crystal  space group  method  result  experiment
P5 Tc1 W4  Cm, no. 8  DFT (PBEsol)  mass per unit volume 11.61 g/cm³; electronic density of states at the Fermi level N(EF) 0.36 per eV per atom  -
Al1 Bi1 O3  R-3, no. 148  r²SCAN+D4  mass per unit volume 6.63 g/cm³; signed distance to the hull of all other phases (positive above) 60 meV/atom  Al1 Bi1 O3 (perovskite, R3c): density = 8.201 g/cm³ (from unit-cell volume)
Ga2 Mg1 Pd2 Sn1  R3m, no. 160  r2SCAN meta-GGA  mass per unit volume 7.15 g/cm³; cohesive energy Ec 3.59 eV per atom; electronic density of states at the Fermi level N(EF) 0.371 per eV per atom  -
B2 Ca1 O6 Sr2  C2/m, no. 12  r2SCAN meta-GGA  mass per unit volume 4.01 g/cm³; signed distance to the hull of all other phases (positive above) 3 meV/atom; cohesive energy Ec 6.30 eV per atom  -
Al2 Ca1 Ni4  P4_2/mnm, no. 136  r2SCAN meta-GGA  mass per unit volume 5.55 g/cm³; signed distance to the hull of all other phases (positive above) 129 meV/atom; cohesive energy Ec 4.30 eV per atom; electronic density of states at the Fermi level N(EF) 0.53 per eV per atom  -
Dy1 In1 Ni1  P-62m, no. 189  r2SCAN meta-GGA  mass per unit volume 9.38 g/cm³; signed distance to the hull of all other phases (positive above) 5 meV/atom; electronic density of states at the Fermi level N(EF) 0.83 per eV per atom  -
BiTiO3Cl  C2/m  r²SCAN+rVV10  mass per unit volume 5.95 g/cm³; signed distance to the hull of all other phases (positive above) 38 meV/atom; cohesive energy Ec 5.29 eV per atom  -
Be2P2O7  Pmn21  r2SCAN meta-GGA  mass per unit volume 2.45 g/cm³; signed distance to the hull of all other phases (positive above) -2 meV/atom; cohesive energy Ec 5.74 eV per atom  -
Cu2 Si2 Sm1  I4/mmm, no. 139  r2SCAN meta-GGA  mass per unit volume 6.91 g/cm³; signed distance to the hull of all other phases (positive above) -88 meV/atom; electronic density of states at the Fermi level N(EF) 0.24 per eV per atom  -
CsLiIr4Si3  P4/mmm  DFT (PBE)  mass per unit volume 9.64 g/cm³; signed distance to the hull of all other phases (positive above) 117 meV/atom; cohesive energy Ec 5.53 eV per atom; electronic density of states at the Fermi level N(EF) 0.26 per eV per atom  -
As4 Cs2 Ni3 Rh1  P-4m2, no. 115  DFT (PBE)  mass per unit volume 5.88 g/cm³; signed distance to the hull of all other phases (positive above) 22 meV/atom; cohesive energy Ec 3.76 eV per atom; electronic density of states at the Fermi level N(EF) 0.60 per eV per atom  -
Au4 Ge4 La3  Pmmn, no. 59  DFT (PBEsol)  mass per unit volume 10.19 g/cm³; electronic density of states at the Fermi level N(EF) 0.52 per eV per atom  -